Calculated properties

- the gas-phase ligand exchange WOCl4 + Al(CH3)3 → WO(CH3)Cl3 + Al(CH3)2Cl: PW6B95-D3(BJ)//ωB97X-D3(BJ) (remark: not checked against measurements) enthalpy change of the reaction at 298 K -68.3 kJ/mol
- gas-phase reaction SiCl(CH3)3 + cyclo[CH2SiH2CH2SiH2] → Si(CH3)3(CH2SiH2CH2SiH2Cl), second reactant: a molecular model of a carbosilane ring of two Si; surface modeled: a low-k organosilicate: ωB97M-V//ωB97X-D3(BJ) (remark: not checked against measurements) enthalpy change of the reaction at 298 K -77.6 kJ/mol, Gibbs free energy change for the reaction at 100 °C and 1 bar -18.6 kJ/mol, Gibbs free energy change for the reaction at 200 °C and 1 bar -1.6 kJ/mol, Gibbs free energy change for the reaction at 300 °C and 1 bar 15.4 kJ/mol, Gibbs free energy change for the reaction at 400 °C and 1 bar 32.4 kJ/mol
- gas-phase reaction SiCl(CH3)3 + SiF(OSiH3)3 → SiF(CH3)3 + SiCl(OSiH3)3, second reactant: a molecular model of a fluoride; surface modeled: silica: r²SCAN-D4//ωB97X-D3(BJ) (remark: not checked against measurements) enthalpy change of the reaction at 298 K 11.2 kJ/mol
- gas-phase reaction CH3C(CH2)NC(CH3)NCCH2 → CH3C(NH)NCCH2 + CH2CCH2: RPBE//PBE0-D3(BJ) (remark: not checked against measurements) reaction enthalpy Δ_rH at T = 298 K 101.8 kJ/mol